Simulation summary

Formula; Functional; Remark; Static relative permittivity
amorphous HfZrSiON (20.9 at.% Hf, 7.9 at.% Zr, 5.5 at.% Si, 59.8 at.% O and 5.9 at.% N); r²SCAN; a learned potential made the glass; 17.1